DFT results

At the r2SCAN level, PWO (space group I4$_1$/amd) shows a calculated smallest direct gap of 3.938 eV. Measurements on PbWO4 (scheelite, I41/a) find a band gap of 3.9 eV.

According to B1WC, strontium orthogermanate (space group P2$_1$/c) has a calculated smallest direct gap of 5.208 eV.

At the TM level, alpha-tetrafluoromethane (space group C2/c) shows a calculated smallest direct gap of 9.317 eV.

At the DD-r2SCANH level, orthorhombic potassium aluminate shows a calculated smallest direct gap of 8.199 eV.

According to rev-vdW-DF2, the niobium telluride Nb$_2$Te$_9$ (space group C2/c) (remark: doubtful: the gap is so narrow that the bands may be crossed or inverted) has a calculated smallest direct gap of 0.163 eV.

At the r2SCAN level, Hg$_2$Pb$_4$SeTe$_5$ (space group P3m1) shows a calculated smallest direct gap of 0.438 eV.

According to B1WC, the aluminum indium arsenide AlIn$_5$As$_6$ (space group P31m) has a calculated smallest direct gap of 0.809 eV.

At the evGW0@r2SCAN level, Al$_2$PAs (space group R3m) (biaxially strained by -1.6% in the (10$\bar{1}$0) plane) shows a calculated smallest direct gap of 3.040 eV.

According to LDA, the zirconium tin selenide ZrSnSe$_4$ (space group Imm2) has a calculated smallest direct gap of 0.667 eV.

At the GW (G0W0 from PBE) level, cubic potassium trifluorozincate (biaxially strained by +1.2% in the (110) plane) shows a calculated smallest direct gap of 8.910 eV.

According to HSE06+D3(BJ), C$_{14}$H$_4$S$_{12}$ (space group P$\bar{1}$) has a calculated smallest direct gap of 2.031 eV.

At the r2SCAN level, Li2C2N2SeS (space group Pm) shows a calculated smallest direct gap of 4.532 eV.

At the HSE06 level, the lithium yttrium arsenide Li$_3$YAs$_2$ (space group P$\bar{3}$m1) (with the lattice vectors of Li$_3$AcAs$_2$) shows a calculated smallest direct gap of 1.894 eV and a hole mass (harmonic mean over directions) of 0.295 m_e.

At the r2SCAN level, CdZn$_3$SSe$_3$ (space group Cm) shows a calculated smallest direct gap of 1.638 eV.

At the HSE06 level, Cd2Mg4Se3S3 (space group P1) shows a calculated smallest direct gap of 3.087 eV.

At the TPSS level, InB$_3$N$_4$ (space group Amm2) (biaxially strained by +0.75% in the (010) plane) shows a calculated smallest direct gap of 0.596 eV.